Computed values

PBE+D3(BJ) run on ZrMoS4 (Pmma), ultrathin sheet, N = 2 layers finished: nearest-neighbor distance averaged over all atoms = 2.446 Å, thickness between the outermost atoms = 9.179 Å, average spacing between adjacent layers = 5.968 Å
r2SCAN meta-GGA run on MgIr2Si (110) (Fm-3m), 6.3 Å thick film finished: nearest-neighbor distance averaged over all atoms = 2.532 Å, separation of the film's two opposite outermost atomic planes = 5.343 Å, minimum atomic pair distance r_min = 2.471 Å
GGA-PBEsol run on CoCu3 (001) (C2/c), 5.3 Å thick film finished: nearest-neighbor distance averaged over all atoms = 2.415 Å, separation of the film's two opposite outermost atomic planes = 3.517 Å, minimum atomic pair distance r_min = 2.305 Å
GGA-PBEsol run on B1 GeC (001), 4.3 Å thick film finished: nearest-neighbor distance averaged over all atoms = 2.094 Å, separation of the film's two opposite outermost atomic planes = 2.113 Å, minimum atomic pair distance r_min = 2.094 Å
GGA-PBEsol run on Fe3Ni2 (Fmmm), (010) surface, 7.5 Å film finished: nearest-neighbor distance averaged over all atoms = 2.392 Å, separation of the film's two opposite outermost atomic planes = 5.702 Å, minimum atomic pair distance r_min = 2.363 Å
GGA-PBE run on NiTi2, (111) film, about 10 Å thick, with Ta for the outermost Ti finished: nearest-neighbor distance averaged over all atoms = 2.506 Å, thickness between the outermost atoms = 8.273 Å, shortest interatomic distance between a substituted site and the remainder of the film = 2.479 Å
GGA-PBEsol run on L11 NiCu (11-20), 6.2 Å thick film finished: nearest-neighbor distance averaged over all atoms = 2.394 Å, separation of the film's two opposite outermost atomic planes = 4.920 Å, minimum atomic pair distance r_min = 2.339 Å
GGA-PBEsol run on AlSb (100) (I-4m2), 16.3 Å thick film finished: nearest-neighbor distance averaged over all atoms = 2.794 Å, separation of the film's two opposite outermost atomic planes = 13.85 Å, minimum atomic pair distance r_min = 2.764 Å
GGA-PBEsol run on PtNiGeSi (P4mm), (110) surface, 4.7 Å film finished: nearest-neighbor distance averaged over all atoms = 2.410 Å, separation of the film's two opposite outermost atomic planes = 2.562 Å, minimum atomic pair distance r_min = 2.369 Å
GGA-PBE run on AlBN2 (Cm), (010) surface, 6.8 Å film finished: nearest-neighbor distance averaged over all atoms = 1.569 Å, separation of the film's two opposite outermost atomic planes = 5.669 Å, minimum atomic pair distance r_min = 1.444 Å
GGA-PBEsol run on ZrTi5N6 (100) (C2/m), 6.4 Å thick film finished: nearest-neighbor distance averaged over all atoms = 2.080 Å, separation of the film's two opposite outermost atomic planes = 4.519 Å, minimum atomic pair distance r_min = 2.017 Å
PBE+D3(BJ) run on ordered Hf0.75Ti0.25S2 (P-3m1), ultrathin sheet, N = 2 layers finished: nearest-neighbor distance averaged over all atoms = 2.481 Å, thickness between the outermost atoms = 8.676 Å, average spacing between adjacent layers = 5.721 Å
GGA-PBE run on bct Sn (110) (I4/mmm), 10.0 Å thick film finished: nearest-neighbor distance averaged over all atoms = 3.211 Å, separation of the film's two opposite outermost atomic planes = 7.299 Å, minimum atomic pair distance r_min = 3.211 Å
PBE+D3(BJ) run on CdBiO2Cl (P2_1/m), ultrathin sheet, number of layers: 1 finished: nearest-neighbor distance averaged over all atoms = 2.232 Å, thickness between the outermost atoms = 6.053 Å, cell parameter a = 4.263 Å, unit cell dimension b = 7.512 Å
GGA-PBEsol run on PbCdTe2 (11-20) (R-3m), 6.6 Å thick film finished: nearest-neighbor distance averaged over all atoms = 2.918 Å, separation of the film's two opposite outermost atomic planes = 4.569 Å, minimum atomic pair distance r_min = 2.804 Å
GGA-PBE run on Hf2ZrMoC4 (010) (C2/m), 8.1 Å thick film finished: nearest-neighbor distance averaged over all atoms = 2.151 Å, separation of the film's two opposite outermost atomic planes = 6.546 Å, minimum atomic pair distance r_min = 2.022 Å